Calculated properties

formula, space group, method, result
Ru2TiSi (ruthenium titanium silicide), "P4/mmm, no. 123", r²SCAN, resistivity times mean free path along worst axis 128 ×10⁻¹⁶ Ω m²
La2Rh2Ga3, C2/m, r²SCAN, resistivity times mean free path along worst axis 22.5 ×10⁻¹⁶ Ω m²
Ba2ZnGa intermetallic, "P21/m, no. 11", r²SCAN, resistivity times mean free path along worst axis 55.8 ×10⁻¹⁶ Ω m²; spin polarisation of current 6 %
La2Sc3Sn4 intermetallic, "P21/c, no. 14", r²SCAN, resistivity times mean free path along worst axis 62.2 ×10⁻¹⁶ Ω m²